Computed values

ordered Ta0.5Nb0.5Co2 (space group P-3m1, No. 164) by r2SCAN meta-GGA -> energy of formation -0.1 eV per atom
WAl2Mo2C5 (space group R3m, No. 160) by SCAN+rVV10 (remark: doubtful: it includes the strain energy of another functional's geometry) -> energy of formation 0.2 eV per atom
MoB3 (space group R-3m, No. 166) by rMS-RPBEl -> energy of formation -0.3 eV per atom
Au9ZnGa2 (space group P4/mmm, No. 123) by vdW-DF-C09 (remark: doubtful: it includes the strain energy of another functional's geometry) -> energy of formation -0.1 eV per atom